DFT results

Calculations on Zn2AuAlS4 in C2 with r2SCAN meta-GGA yield a volume of 20.2 Å³/atom.